ordered In$_{0.5}$Al$_{0.5}$N in P3m1, trigonal, +3% uniaxial strain along [0001] / GGA-PBEsol / V/N: 13.1 Å3/atom
ordered Zn$_{2}$Ge$_{0.5}$Si$_{0.5}$O$_{4}$ in I$\bar{4}$, tetragonal, +1% uniaxial strain along [110] / GGA-PBE / V/N: 12.2 Å3/atom